CdHgTe2 in R3m; vdW-DF2; formation energy -0.28 eV/atom
NiCu7 in Fm-3m; DFT (r2SCAN); formation energy 0.01 eV/atom
orthorhombic Pt4TaHf in Pmmm; DFT (r2SCAN); formation energy -0.97 eV/atom
tetragonal TiCu2Li2S4 in I-42m; hybrid DFT (HSE06); formation energy -1.14 eV/atom